{"formula": "rocksalt stannous telluride", "case": "uniaxial [110] strain of +1%", "xc": "PBEsol", "energy relative to the unstrained cell [meV/atom]": 0.461, "uniaxial stress, positive in tension [GPa]": 0.554}